Computed values

PdIrTi6 in P-6m2; SevenNet-l3i5 (machine-learned potential); heat of formation -0.4 eV/atom
Al4SbAs3 in P-43m; PET-MAD-S 1.6+D3(BJ) (machine-learned potential); heat of formation -0.5 eV/atom
SnInAg in Cm; PET-OMat-S (machine-learned potential); heat of formation 0.0 eV/atom
Ti2MnSr2O7 in P-42_1m; PBE+U; heat of formation -3.2 eV/atom
Mo4Ta3 in C2/m; r²SCAN; heat of formation -0.2 eV/atom
MoNbSSe3 in P3m1; r²SCAN (remark: doubtful: it includes the strain energy of another functional's geometry); heat of formation -0.9 eV/atom
Al2In4N3As3 in Cm; PBE; heat of formation -0.1 eV/atom
Ta3Ni3Ge2Si in P-6; r²SCAN (remark: doubtful: it includes the strain energy of another functional's geometry); heat of formation -0.4 eV/atom